| Compound | Symmetry | System | Theory | Remark | Result |
|---|---|---|---|---|---|
| rhombohedral Ti3Al2 | R-3m | - | HLE17 | doubtful | electronic DOS in a window of about ±0.4 eV centered on the Fermi energy 0.773 states/eV per atom; near-E_F spin polarization -17.92 %; largest on-site spin moment 1.181 μ_B |
| CdSnBi2 | I-42d | neutral Cd vacancy, 32-atom cell | SOGGA | doubtful | electronic DOS in a window of about ±0.4 eV centered on the Fermi energy 0.367 states/eV per atom |
| europium stannate pyrochlore | - | sulfur dopant on an oxygen site (next to 4 Eu), 1 out of 28 | PBEsol | - | electronic DOS in a window of about ±0.4 eV centered on the Fermi energy 0.785 states/eV per atom; near-E_F spin polarization 99.83 %; net spin magnetisation per cell 48 μ_B; largest on-site spin moment 6.079 μ_B |
| monoclinic BaNiSi2 | P2_1/m | - | N12 | - | electronic DOS in a window of about ±0.4 eV centered on the Fermi energy 0.601 states/eV per atom |